Task: estimate the N12-SX result for RaTe(110) in Fm-3m, No. 225 (12.6 Å film).
Answer: theoretical bandgap energy 2.09 eV

Task: estimate the PET-MAD-S 1.6+D3(BJ) (machine-learned potential) result for In2Ga2S3Se3 in R3.
Answer: bulk modulus B 74 GPa

Task: estimate the DFT-HSE06 result for a neutral Ag vacancy (site 2 of 2) in Ag2MnAlS4 in I-4 (32-atom cell).
Answer: spin polarization ratio near the Fermi energy 98.13 %, net spin magnetic moment per cell 15 Bohr magnetons and maximum atom-resolved spin moment 4.168 Bohr magnetons

Task: estimate the PET-OMat-S (machine-learned potential) result for neutral $\mathrm{v_{Si}}$ (site 7 of 11) in CGe$_{4}$Si$_{11}$ in Cm, No. 8 (32-atom cell, from the pure elements).
Answer: defect formation energy 2.58 eV

Q: What does DFT (LDA) give for Sr substituting for Cd in chalcopyrite CdSiAs2 in I-42d (1 in 8) (remark: doubtful: it includes the strain energy of another functional's geometry)?
A: The ΔE$_{sub}$ is -0.50 eV.

Task: estimate the DFT-PBEsol result for CoCuLa$_{2}$O$_{6}$ in R-3, No. 148.
Answer: density of electronic states g(E) within roughly 0.2 eV on either side of the Fermi level 0.593 states/eV per atom, spin polarization ratio near the Fermi energy -93.31 %, VRH shear modulus G 54.42 GPa, VRH Young's modulus 148.3 GPa, elastic stiffness coefficient c$_{11}$ 251.3 GPa and elastic stiffness coefficient c$_{12}$ 155.4 GPa

Q: What does SCAN+rVV10 give for neutral $\mathrm{H_{i}}$ in LiLuTe$_{2}$ in P-3m1, No. 164 (36-atom cell, from the pure elements) (remark: doubtful: it includes the strain energy of another functional's geometry)?
A: The defect formation energy is 1.42 eV.

Q: What does HSEsol give for CCr$_{2}$Pd$_{2}$ in R-3m, No. 166?
A: The density of electronic states g(E) within roughly 0.2 eV on either side of the Fermi level is 0.676 states/eV per atom.

Q: What does DFT-HSE06 give for the (100) surface of HfRhPtIn in I-4m2 (8.4 Å film)?
A: The E$_{vac}$ − E$_{F}$ is 4.30 eV.

Task: estimate the HSE06+D3 result for a freestanding sheet of Br$_{2}$Cd in R-3m, No. 166 (3 layers).
Answer: cleavage energy E$_{cl}$ 0.15 J/m2

Task: estimate the HSE06@PBE result for the (001) surface of RuSe2 in Pa-3 (12.0 Å film).
Answer: electron affinity χ 4.24 eV

Task: estimate the DFT-r2SCAN result for neutral $\mathrm{H_{i}}$ in NaCl-type PY (32-atom cell).
Answer: density of electronic states g(E) within roughly 0.4 eV on either side of the Fermi level 0.108 states/eV per atom

Q: What does DFT-PBEsol give for Co$_{5}$Sb$_{4}$ in I4/m, No. 87?
A: The magnetization M is 0.21 μB per atom.

Task: estimate the GAM result for O$_{4}$ScV in Cmcm, No. 63.
Answer: ΔE$_{f}$ -2.51 eV/atom

Task: estimate the DFT-r2SCAN result for $\mathrm{Pb_{In}}$ in InNbO$_{4}$ in C2/m, No. 12 (1 in 6).
Answer: net spin magnetic moment per cell 1 Bohr magnetons and maximum atom-resolved spin moment 0.182 Bohr magnetons

Q: What does DFT-HSE06 give for the (10-10) surface of RbVBr3 in P63/mmc (12.7 Å film)?
A: The theoretical bandgap energy is 3.34 eV.